Calculated properties

Crystal	Symmetry	System	Functional	Remark	Strain perpendicular to the (001) plane [%]
TaNbCu3Al3	P4mm	+1.5% biaxial strain in the (001) plane	DFT (r2SCAN)	-	-1.640
InO (indium monoxide)	I4/mmm, no. 139	biaxial ε_∥ = -1%, (001) plane	DFT (r2SCAN)	-	0.668
Ga2Te3 (gallium(III) telluride)	I4_1md, no. 109	biaxial ε_∥ = -0.75%, (001) plane	DFT (r2SCAN)	-	0.336
anti-ThCr2Si2-type Gd2BiO2	-	biaxial ε_∥ = -1%, (001) plane	DFT-PBEsol	-	0.698
ordered Sn0.5Ge0.5O2	I-4m2, no. 119	biaxial ε_∥ = +2%, (001) plane	DFT (r2SCAN)	-	-1.977
Sr3Al2O6	I4/mmm	+1.6% biaxial strain in the (001) plane	DFT (r2SCAN)	-	-0.813
cobalt ruthenium silicide Co2RuSi2	I4/mmm, no. 139	biaxial ε_∥ = +2%, (001) plane	DFT (r2SCAN)	-	-2.233
intermetallic CoPd3	P4/mmm, no. 123	biaxial ε_∥ = -2%, (001) plane	DFT-PBEsol	-	2.562
Ag2InBS4	I-4, no. 82	biaxial ε_∥ = +3%, (001) plane	DFT (r2SCAN)	-	-4.412
Cu2PS4	I-42m, no. 121	biaxial ε_∥ = +1.2%, (001) plane	DFT (r2SCAN)	-	-1.825
AlB4N5	I-4m2, no. 119	biaxial ε_∥ = -0.75%, (001) plane	DFT (r2SCAN)	-	0.361
Nb3Pd2	I4/mmm	-1.5% biaxial strain in the (001) plane	DFT (r2SCAN)	-	1.114
CsLiMnTe2	I-4m2	+0.8% biaxial strain in the (001) plane	hybrid DFT (HSE06)	not the ground state	-0.614
kesterite CZTSe	I-4, no. 82	biaxial ε_∥ = +1%, (001) plane	DFT (r2SCAN)	-	-1.244
BaYSe2F	P4/mmm, no. 123	biaxial ε_∥ = -2%, (001) plane	DFT (r2SCAN)	-	0.491
YBiO2I2	P4mm, no. 99	biaxial ε_∥ = +2%, (001) plane	r2SCAN+D3(BJ)	-	-1.856
ordered TlI0.5Cl0.5	Amm2, no. 38	biaxial ε_∥ = -0.5%, (001) plane	rVV10	-	0.251
Ta2Si (ditantalum silicide)	I4/mcm, no. 140	biaxial ε_∥ = +1.5%, (001) plane	DFT (r2SCAN)	-	-1.076
GaAl4N2P3	I-4m2, no. 119	biaxial ε_∥ = -3.6%, (001) plane	DFT (r2SCAN)	-	4.160
beryllium zinc sulfide BeZnS2	P-4m2, no. 115	biaxial ε_∥ = -1.5%, (001) plane	DFT (r2SCAN)	-	1.531
La2TiNbGe2	P-4m2	-1% biaxial strain in the (001) plane	DFT (r2SCAN)	-	0.943
intermetallic Co4Rh	I4/m, no. 87	biaxial ε_∥ = +1%, (001) plane	DFT (r2SCAN)	-	-1.309
intermetallic SrMg2Bi2	I4/mmm, no. 139	biaxial ε_∥ = -2%, (001) plane	hybrid DFT (HSE06)	-	0.893
B2NP	P-4m2, no. 115	biaxial ε_∥ = -2%, (001) plane	DFT (r2SCAN)	-	0.853
RuCoNiAl3	P4mm	+1% biaxial strain in the (001) plane	DFT (r2SCAN)	-	-0.690
strontium chromium carbide SrCr2C2	I4/mmm, no. 139	biaxial ε_∥ = -0.5%, (001) plane	DFT (r2SCAN)	-	0.380
intermetallic Nb4Mo	I4/m, no. 87	biaxial ε_∥ = -1%, (001) plane	DFT (r2SCAN)	-	1.161
yttrium indium gallium nitride YInGa2N4	I-4, no. 82	biaxial ε_∥ = -2.4%, (001) plane	DFT (r2SCAN)	-	3.678
AcCuOTe	P4/nmm, no. 129	biaxial ε_∥ = +1%, (001) plane	DFT (r2SCAN)	-	-1.242
Ti3Zn2Ga	P4/mmm	-1.5% biaxial strain in the (001) plane	DFT (r2SCAN)	-	1.818
intermetallic Fe3GaAl2	P4/mmm, no. 123	biaxial ε_∥ = -2.4%, (001) plane	DFT-PBEsol	-	2.938
Ir2PtNi	I-4m2	+0.75% biaxial strain in the (001) plane	DFT (r2SCAN)	-	-0.708